Computed values

Formula & Functional & Remark & Surface-diffusion hop rate per path, second-lowest-barrier direction, 25 °C [s⁻¹] & Surface-diffusion hop rate per path, second-lowest-barrier direction, 100 °C [s⁻¹] & Surface-diffusion hop rate per path, second-lowest-barrier direction, 250 °C [s⁻¹] & Surface-diffusion hop rate per path, second-lowest-barrier direction, 400 °C [s⁻¹] \\
\hline
single Ti atom adsorbed on Cu(110) at a biaxial strain of −1.5% & transition-state theory on RPBE with r2SCAN+rVV10's prefactor & not checked against measurements & 1.3e-12 & 1.1e-07 & 0.050 & 67 \\